First-principles data

compound & symmetry & system & method & remark & surface energy γ [J m-2] & lab value \\
\hline
SnGe2O6 & C2/c & (001) surface, 8.0 Å film & GGA-PBE & doubtful: it includes the strain energy of another functional's geometry & 1.2 & - \\
SnSe2 & Fd-3m & (001) surface, 11.1 Å film & GGA-PBE & - & 0.2 & - \\
wurtzite InN & P63mc & (10-10) surface, 6.2 Å film & rSCAN & doubtful: it includes the strain energy of another functional's geometry & 1.3 & - \\
L12 MnPt$_3$ & - & (111)-oriented surface, 6.7 Å slab & GGA-PBEsol & - & 2.0 & - \\
HfTaNbC$_3$ (hafnium tantalum niobium carbide) & Imm2 & (100)-oriented surface, 9.5 Å slab & r²SCAN & - & 3.5 & - \\
B19 MoIr & Pmma & (100)-oriented surface, 8.9 Å slab & r2SCAN+rVV10 & doubtful: it includes the strain energy of another functional's geometry & 3.0 & - \\
α-quartz silicon dioxide & - & (0001)-oriented surface, 5.5 Å slab & SevenNet-l3i5 (machine-learned potential) & - & 2.2 & SiO2 (quartz, P3121): mean surface energy 0.78 J/m² (powder) \\
WMo2 & Fmmm & (001) surface, 6.7 Å film & PET-OMAD-S (machine-learned potential) & - & 3.1 & - \\
MoP & P-6m2 & (11-20) surface, 9.6 Å film & PET-MAD-S 1.6 (machine-learned potential) & - & 2.5 & - \\
LiBeIrCu intermetallic & F-43m & (110)-oriented surface, 9.8 Å slab & SevenNet-l3i5 (machine-learned potential) & - & 1.3 & - \\
Si$_3$GeC$_2$ & Cc & (010)-oriented surface, 15.2 Å slab & GGA-PBEsol & - & 1.5 & - \\
NbPS & Immm & (001)-oriented surface, 18.0 Å slab & PET-OMAD-S (machine-learned potential) & - & 1.4 & - \\
Pb$_2$TeS & P4/mmm & (110)-oriented surface, 6.3 Å slab & GGA-PBE & - & 0.1 & - \\
NiSi (nickel monosilicide) & Pmmn & (100)-oriented surface, 5.9 Å slab & SevenNet-0 (machine-learned potential) & doubtful & 1.3 & - \\
In$_2$PSb & R3m & (11-20)-oriented surface, 8.8 Å slab & GGA-PBEsol & - & 0.5 & - \\
ScInN2 & C2/m & (010) surface, 6.5 Å film & GGA-PBE & - & 1.8 & - \\
WSiC2 & P3m1 & (11-20) surface, 4.6 Å film & GGA-PBE & doubtful: it includes the strain energy of another functional's geometry & 2.0 & - \\
ScAlN$_2$ (scandium aluminum nitride) & R-3m & (11-20)-oriented surface, 9.1 Å slab & GGA-PBEsol & - & 2.8 & - \\
Ta (tantalum metal) & Im-3m & (111)-oriented surface, 8.5 Å slab & PET-OMAD-S (machine-learned potential) & - & 2.8 & Ta (Im-3m): mean surface energy 2.5 J/m² (solid-vapor, at the melting point) \\
monoclinic ZrO2 & P21/c & (010) surface, 7.9 Å film & SevenNet-l3i5 (machine-learned potential) & - & 2.0 & ZrO2 (monoclinic, P21/c): mean surface energy 3.4 J/m² (surface enthalpy, anhydrous surface, averaged over facets, calorimetry on nanoparticles) \\
ZrTiO$_4$ (zirconium titanate) & C2/m & (100)-oriented surface, 10.3 Å slab & GGA-PBE & - & 1.0 & - \\
WC-type VN & P-6m2 & (11-20) surface, 6.9 Å film & RPBE & doubtful: it includes the strain energy of another functional's geometry & 3.0 & - \\
titania(B) & - & (100)-oriented surface, 5.9 Å slab & LDA+U & doubtful: it includes the strain energy of another functional's geometry & 0.8 & TiO2 (rutile, P42/mnm): mean surface energy 2.2 J/m² (calorimetry) \\
body-centered cubic metallic lithium & - & (110)-oriented surface, 7.3 Å slab & GGA-PBEsol & - & 0.5 & - \\